Simulation summary

Formula; Space group; Theory; Bulk elastic modulus [GPa]
Ag4As; #87; DFT (r2SCAN); 97
Ca7Sn2GeN2; #65; DFT (r2SCAN); 53
MnP2O7; P63/m; r2SCAN+U; 81
K3ScSb2; #72; r2SCAN+rVV10; 16
Sr5Mg18Si13; #189; DFT (r2SCAN); 56
Mg12PdIn3; P4/mmm; DFT (r2SCAN); 48
GeAs4Se8; F-43m; r2SCAN+rVV10; 40
C10H8N2O4S; #2; r2SCAN+rVV10; 18
LiCaAl3N4; #88; DFT (r2SCAN); 133
IrP3O9; #2; DFT (r2SCAN); 26
MgAl2Se4; I-42m; r2SCAN+rVV10; 43
beta-TiCu4; -; DFT (r2SCAN); 160
NbNi8RhAl2; #123; DFT (r2SCAN); 214
Ag2SnSbTe4; #10; r2SCAN+rVV10; 59
MnRh2Te2Se2; #12; DFT (r2SCAN); 68
Ba2UO2(PO4)2; #2; DFT (r2SCAN); 47
Bi2InTe4; R-3m; r2SCAN+rVV10; 33
TaCu4Zn5; #123; DFT (r2SCAN); 144
Hf3Rh2CuGaAl2; #38; DFT (r2SCAN); 161
TaNiRhPt; #119; DFT (r2SCAN); 270
HfSnO4; #109; DFT (r2SCAN); 216
C5H6AgClN2O4; #2; r2SCAN+rVV10; 20
SrNi6As2; P4/mmm; DFT (r2SCAN); 92
ScAgAl; #194; DFT (r2SCAN); 90
PTeS3; #14; r2SCAN+rVV10; 13
Ce6Mg23P; #225; DFT (r2SCAN); 40
Pd5Te; #12; DFT (r2SCAN); 152
Ba3CaRhO6; R-3c; DFT (r2SCAN); 103
LaPtGa6; #123; DFT (r2SCAN); 94
α-HoSF; -; DFT (r2SCAN); 120
Sr5Ag2Bi5; C2/m; r2SCAN+rVV10; 38
Sr3RhIn3Ge2; P-62m; DFT (r2SCAN); 56